Q: What does r2SCAN give for RuRhGaGe (F-43m)?
A: The imaginary part of the interband dielectric function at 3 eV is 9.6 and the imaginary part of the interband dielectric function at 5 eV is 5.7.

Task: estimate the r2SCAN result for In (Fm-3m).
Answer: imaginary part of the interband dielectric function at 3 eV 4.1 and imaginary part of the interband dielectric function at 5 eV 0.86

Q: What does r2SCAN give for La₁₂Ru₆In (Im3̄)?
A: The imaginary part of the interband dielectric function at 3 eV is 14 and the imaginary part of the interband dielectric function at 5 eV is 6.6.

Q: What does r2SCAN give for Zr₂RhIr (Cmcm)?
A: The imaginary part of the interband dielectric function at 0.5 eV is 42, the imaginary part of the interband dielectric function at 0.75 eV is 34, the imaginary part of the interband dielectric function at 1 eV is 37, the imaginary part of the interband dielectric function at 1.25 eV is 34, the imaginary part of the interband dielectric function at 1.5 eV is 27 and the imaginary part of the interband dielectric function at 2 eV is 21.

Task: estimate the r2SCAN result for La₂Pd₃PtZn₄ (P4̄m2).
Answer: imaginary part of the interband dielectric function at 3 eV 9.1 and imaginary part of the interband dielectric function at 5 eV 4.8

Q: What does r2SCAN give for Ca₃Ag₂ (Immm)?
A: The imaginary part of the interband dielectric function at 0.5 eV is 43, the imaginary part of the interband dielectric function at 0.75 eV is 31, the imaginary part of the interband dielectric function at 1 eV is 24, the imaginary part of the interband dielectric function at 1.25 eV is 19, the imaginary part of the interband dielectric function at 1.5 eV is 15 and the imaginary part of the interband dielectric function at 2 eV is 5.6.

Task: estimate the r2SCAN result for Au₂Zn₃ (Cmcm).
Answer: imaginary part of the interband dielectric function at 0.5 eV 96, imaginary part of the interband dielectric function at 0.75 eV 57, imaginary part of the interband dielectric function at 1 eV 33, imaginary part of the interband dielectric function at 1.25 eV 23, imaginary part of the interband dielectric function at 1.5 eV 17 and imaginary part of the interband dielectric function at 2 eV 16

Task: estimate the r2SCAN result for Rh₆Ga₅Sn (Cmmm).
Answer: imaginary part of the interband dielectric function at 3 eV 12 and imaginary part of the interband dielectric function at 5 eV 5.1

Task: estimate the r2SCAN result for Ti6Rh7Ga16 (Fm-3m).
Answer: imaginary part of the interband dielectric function at 0.5 eV 66, imaginary part of the interband dielectric function at 0.75 eV 41, imaginary part of the interband dielectric function at 1 eV 27, imaginary part of the interband dielectric function at 1.25 eV 27, imaginary part of the interband dielectric function at 1.5 eV 31 and imaginary part of the interband dielectric function at 2 eV 23

Q: What does r2SCAN give for Mn₂Rh (Cmcm)?
A: The imaginary part of the interband dielectric function at 3 eV is 23 and the imaginary part of the interband dielectric function at 5 eV is 7.6.

Q: What does r²SCAN+rVV10 give for CaLa₄S₅ (I4/m)?
A: The imaginary part of the interband dielectric function at 0.5 eV is 36, the imaginary part of the interband dielectric function at 0.75 eV is 8.8, the imaginary part of the interband dielectric function at 1 eV is 4.0, the imaginary part of the interband dielectric function at 1.25 eV is 2.4, the imaginary part of the interband dielectric function at 1.5 eV is 1.6 and the imaginary part of the interband dielectric function at 2 eV is 1.4.

Task: estimate the r2SCAN result for ScTaIr6 (P4/mmm).
Answer: imaginary part of the interband dielectric function at 3 eV 25 and imaginary part of the interband dielectric function at 5 eV 12

Task: estimate the r²SCAN+rVV10 result for LaPtBi (P6₃mc).
Answer: imaginary part of the interband dielectric function at 3 eV 14 and imaginary part of the interband dielectric function at 5 eV 12

Q: What does r2SCAN give for Sc6P2S3 (C2/m)?
A: The imaginary part of the interband dielectric function at 0.5 eV is 35, the imaginary part of the interband dielectric function at 0.75 eV is 33, the imaginary part of the interband dielectric function at 1 eV is 35, the imaginary part of the interband dielectric function at 1.25 eV is 22, the imaginary part of the interband dielectric function at 1.5 eV is 16 and the imaginary part of the interband dielectric function at 2 eV is 6.5.

Task: estimate the r2SCAN result for Zn4In (Cmcm).
Answer: imaginary part of the interband dielectric function at 3 eV 6.3 and imaginary part of the interband dielectric function at 5 eV 1.3

Q: What does r2SCAN give for Hf₈ON₂ (C2/m)?
A: The imaginary part of the interband dielectric function at 3 eV is 13 and the imaginary part of the interband dielectric function at 5 eV is 7.6.